With DFT-r2SCAN, we obtain for As₃O₁₆PSb₄ (No. 11) a density of 4.63 g/cm³, an energy above competing phases of 19 meV/atom and a cohesive energy of 4.35 eV/atom.

With DFT (LDA), we obtain for IrNb₂PtSn₂ (No. 160) a density of 11.53 g/cm³ and a states at Fermi level of 1.34 per eV per atom.

Calculations on YCu2In (P63/mmc) with DFT-r2SCAN yield a density of 7.40 g/cm³, an energy above competing phases of 40 meV/atom, a cohesive energy of 3.94 eV/atom and a states at Fermi level of 0.58 per eV per atom.

With DFT-r2SCAN, we obtain for Mg₂Pd₂Sn (No. 166) a density of 7.28 g/cm³, an energy above competing phases of 55 meV/atom, a cohesive energy of 3.54 eV/atom and a states at Fermi level of 0.32 per eV per atom.

With DFT-r2SCAN, we obtain for weberite-type La₃O₇Ta a density of 7.14 g/cm³, an energy above competing phases of -52 meV/atom and a cohesive energy of 7.25 eV/atom.

With r2SCAN+rVV10, we obtain for 2H-niobium disulfide a density of 4.45 g/cm³ and an energy above competing phases of -4 meV/atom. In experiments on it, the density is 4.41 g/cm³ (hexagonal).

Calculations on ThAsSe (P4/nmm) with DFT-r2SCAN yield a density of 8.74 g/cm³, an energy above competing phases of 9 meV/atom, a cohesive energy of 5.42 eV/atom and a states at Fermi level of 0.32 per eV per atom.

With DFT-r2SCAN, we obtain for Be₂Cl₃H₂P (No. 5) a density of 1.82 g/cm³.

Calculations on lithium cobalt oxide (No. 160) (treated as non-magnetic) with r2SCAN+U yield a density of 4.83 g/cm³. In the lab, LiCoO2 (layered, R-3m) shows a density of 5.1 g/cm³ (theoretical density).

Calculations on AlLi₂Pd (No. 216) with DFT-r2SCAN yield a density of 4.38 g/cm³, an energy above competing phases of 2 meV/atom, a cohesive energy of 3.23 eV/atom and a states at Fermi level of 0.35 per eV per atom.

Calculations on AsBaRb (No. 216) with r2SCAN+rVV10 yield a density of 4.01 g/cm³, an energy above competing phases of 93 meV/atom and a cohesive energy of 2.94 eV/atom.

With DFT-r2SCAN, we obtain for AgSiSr (No. 194) a density of 4.91 g/cm³, an energy above competing phases of 96 meV/atom and a states at Fermi level of 0.87 per eV per atom.

With DFT-r2SCAN, we obtain for OsIrB2 (P-6m2) a density of 15.99 g/cm³, an energy above competing phases of 34 meV/atom, a cohesive energy of 7.14 eV/atom and a states at Fermi level of 0.31 per eV per atom.

Calculations on AgZrTe5 (Cmcm) with r2SCAN+rVV10 yield a density of 6.24 g/cm³, an energy above competing phases of 63 meV/atom, a cohesive energy of 3.54 eV/atom and a states at Fermi level of 0.26 per eV per atom.

Calculations on Cs₂P₂S₆ (No. 71) with r2SCAN+rVV10 yield a density of 2.94 g/cm³, an energy above competing phases of -66 meV/atom and a cohesive energy of 3.56 eV/atom.

With DFT-r2SCAN, we obtain for AlGa₂Rh (No. 136) a density of 6.54 g/cm³, an energy above competing phases of 121 meV/atom, a cohesive energy of 4.14 eV/atom and a states at Fermi level of 0.14 per eV per atom.

Calculations on AuCu₂PSe₄ (No. 31) with DFT-r2SCAN yield a density of 6.45 g/cm³, an energy above competing phases of 59 meV/atom and a cohesive energy of 3.21 eV/atom.

With r2SCAN+rVV10, we obtain for Mg₂P₂Se₆ (No. 148) a density of 4.06 g/cm³, an energy above competing phases of -94 meV/atom and a cohesive energy of 3.42 eV/atom.

With r2SCAN+rVV10, we obtain for BaPd₂S₄ (No. 11) a density of 5.17 g/cm³, an energy above competing phases of -19 meV/atom and a cohesive energy of 4.36 eV/atom.

With DFT-r2SCAN, we obtain for LuRu (Pm-3m) a density of 12.53 g/cm³, a cohesive energy of 5.72 eV/atom and a states at Fermi level of 0.806 per eV per atom.

With DFT-r2SCAN, we obtain for CoCuHf₂Sn₂ (No. 122) a density of 10.48 g/cm³, an energy above competing phases of -102 meV/atom and a cohesive energy of 5.10 eV/atom.

With r2SCAN+rVV10, we obtain for La₂SnTe₅Tl₂ (No. 8) a density of 6.63 g/cm³, an energy above competing phases of 17 meV/atom and a cohesive energy of 4.01 eV/atom.

Calculations on NaLiCrO4 (Cmcm) with DFT-r2SCAN yield a density of 2.88 g/cm³ and a cohesive energy of 4.58 eV/atom.

Calculations on copper(I) perrhenate (No. 152) with DFT-r2SCAN yield a density of 5.18 g/cm³, an energy above competing phases of 23 meV/atom and a cohesive energy of 5.21 eV/atom. In the lab, CuReO4 (phase not stated) shows a density of 5.7 g/cm³.

With DFT-r2SCAN, we obtain for AuBa₃ (No. 166) a density of 4.59 g/cm³ and a cohesive energy of 2.78 eV/atom.

Calculations on LaBeO(BO3) (P3) with DFT-r2SCAN yield a density of 4.87 g/cm³, an energy above competing phases of 169 meV/atom and a cohesive energy of 6.68 eV/atom.

Calculations on nordenskiöldine (B₂CaO₆Sn) with DFT-r2SCAN yield a density of 4.17 g/cm³, an energy above competing phases of -16 meV/atom and a cohesive energy of 6.11 eV/atom. In the lab, it shows a density of 4.2 g/cm³ (nordenskiöldine).

With DFT-r2SCAN, we obtain for LaNi₂Si (No. 166) a density of 6.80 g/cm³, a cohesive energy of 5.14 eV/atom and a states at Fermi level of 0.57 per eV per atom.

Calculations on BaCd₃Te₄ (No. 152) with r2SCAN+rVV10 yield a density of 5.60 g/cm³ and a cohesive energy of 2.88 eV/atom.

With r2SCAN+rVV10, we obtain for ClCs₂F₃Pd (No. 38) a density of 4.41 g/cm³, an energy above competing phases of -4 meV/atom and a cohesive energy of 3.66 eV/atom.

Calculations on A15 Mo₃Re with DFT-PBE yield a density of 12.51 g/cm³, an energy above competing phases of 9 meV/atom, a cohesive energy of 6.69 eV/atom and a states at Fermi level of 0.79 per eV per atom.

Calculations on HfNb2BiH (Ama2) with DFT-r2SCAN yield a density of 11.47 g/cm³, an energy above competing phases of 90 meV/atom, a cohesive energy of 4.91 eV/atom and a states at Fermi level of 0.29 per eV per atom.